Computed values

compound	case	method	remark	result
HCOOH* dissociation to COOH* and H* on the Rh(211) surface at a Cp precoverage of 1.7 nm⁻²	A = 1.78 nm²	harmonic transition-state theory on optB88-vdW//rev-vdW-DF2	the same calculation in rev-vdW-DF2 missed its lab check on clean surfaces' barriers; the barrier may be too high, as the path starts above the reactants' lowest state; the layer rearranges into a higher form than its reference, and a lower one may exist; the search may have missed a lower arrangement of the layer; the saddle is mainly another motion than the bond's breaking	log10 of the forward rate constant in s⁻¹ (200 °C) 7.0; log10 of the forward rate constant in s⁻¹ (300 °C) 7.9; log10 of the forward rate constant in s⁻¹ (400 °C) 8.6; log10 of the backward rate constant in s⁻¹ (300 °C, per site at unit coverages) 1.5
Langmuir–Hinshelwood step cyclo[C(O)CCH2CHCCCH2CH2](a) + O(a) → cyclo[C(O)CCHCHCCCH2CH2](a) + OH(a) over Ir(100)	-	harmonic transition-state theory on r2SCAN+rVV10//rev-vdW-DF2	the same calculation in rev-vdW-DF2 missed its lab check on barriers	log10 of the forward rate constant in s⁻¹ (200 °C, per site at unit coverages) 0.2; log10 of the forward rate constant in s⁻¹ (300 °C, per site at unit coverages) 2.4; log10 of the forward rate constant in s⁻¹ (400 °C, per site at unit coverages) 4.0; log10 of the backward rate constant in s⁻¹ (300 °C, per site at unit coverages) 0.2
reaction Ru(acac)2(CO)2* + O* → Ru(acac)2(CO)* + CO2* on Ru(10-11)	acac: acetylacetonate	harmonic transition-state theory on RPBE//rev-vdW-DF2	the barrier may be far too high, as the path may not begin at the reactant's lowest pose; only an estimate, as no saddle converged	log10 of the forward rate constant in s⁻¹ (200 °C, per site at unit coverages) -3.2; log10 of the forward rate constant in s⁻¹ (300 °C, per site at unit coverages) -0.2; log10 of the forward rate constant in s⁻¹ (400 °C, per site at unit coverages) 1.9; log10 of the backward rate constant in s⁻¹ (300 °C, per site at unit coverages) 4.1